First-principles data

With r²SCAN+rVV10, we obtain for Ba6 F3 N2 P1 (C2/m) an electrons per atom (filled shells, F 2p) of 5.7 and a band centre from the valence band top (filled shells, F 2p) of -5.47 eV.